Computed values

Calculations on Ti4N (space group Cmce) (on the lattice of Zr4N) with r2SCAN yield a mean nearest-neighbor separation of 2.125 Å and an avg. 1NN shell distance (Ti site) of 2.154 Å.